First-principles data

Q: What does rev-vdW-DF2 give for the reaction MoH2Cp2* → MoH2(cyclo[CCHCHCHCH])(Cp)* + H* on Mo(110) precovered with 11.4 NH per nm² (1.75 nm² cell) (remark: this method missed its lab check on clean surfaces' barriers; the layer rearranges into a higher form than its reference, and a lower one may exist; the barrier may be too low, as DFT didn't follow the whole path)?
A: The ETS relative to the gas-phase reactant is 0.75 eV.

Task: estimate the r2SCAN+rVV10//rev-vdW-DF2 result for the reaction Ru(dmbd)(CO)3* → Ru(CH3C(CH)C(CH2)CH3)(CO)3* + H* on Ru(0001) precovered with 7.5 O per nm² (1.59 nm² cell, dmbd: 2,3-dimethylbutadiene) (remark: the same calculation in rev-vdW-DF2 missed its lab check on clean surfaces' barriers).
Answer: ETS relative to the gas-phase reactant -1.90 eV

Task: estimate the RPBE//rev-vdW-DF2 result for Si₂H₆(ads) → SiH₃SiH₂(ads) + H(ads) on MoSi₂(112) (tetragonal, Si termination, O precoverage 7.3 nm⁻²) (1.24 nm² of surface per periodic cell) (remark: the layer has a lower arrangement that the search missed; the surface itself rearranges; counts from the reactant's rearranged layer; may include a further rebuilding of the surface; a lower path may have been missed; any barrier to entering the layer is left out).
Answer: ETS relative to the gas-phase reactant 0.65 eV

Task: estimate the RPBE//rev-vdW-DF2 result for the reaction Ir(acac)(CO)2* → Ir(CO)2* + acac* on Ir(111) precovered with 2.5 acac per nm² (1.61 nm² cell, acac: acetylacetonate) (remark: DFT didn't follow the whole path).
Answer: ETS relative to the gas-phase reactant 3.68 eV and ETS(covered) − ETS(clean), both relative to the gas phase 3.17 eV